Computed values

We ran DFT-HSE06 on the germanium-oxygen pair (Ge(Si)–O(i)) in beta-trisilicon tetranitride in P6_3/m (charge -1, spin 1/2, about C1 symmetry, nucleus: N with 2 Si at 1.71 to 1.78 Å and 1 Ge at 1.82 Å, 2.17 Å from the atom with the most spin) (remark: this charge is never the stable one) and found that its principal ¹⁴N hyperfine value (smallest in size) is -3.01 MHz, its principal ¹⁴N hyperfine value (middle in size) is -3.22 MHz, its principal ¹⁴N hyperfine value (largest in size) is 32.8 MHz and its core-polarization part of the isotropic ¹⁴N hyperfine coupling is -12.0 MHz.

We ran DFT-HSE06 on Al on N's site in wurtzite AlN in P63mc (charge +3, spin 1/2, about C1 symmetry, nucleus: N with 4 Al at 1.87 to 1.92 Å, 2.8 Å from the atom with the most spin) (remark: this charge is never the stable one) and found that its principal ¹⁴N hyperfine value (smallest in size) is 18.1 MHz, its principal ¹⁴N hyperfine value (middle in size) is 18.2 MHz, its principal ¹⁴N hyperfine value (largest in size) is 26.8 MHz and its core-polarization part of the isotropic ¹⁴N hyperfine coupling is -2.48 MHz.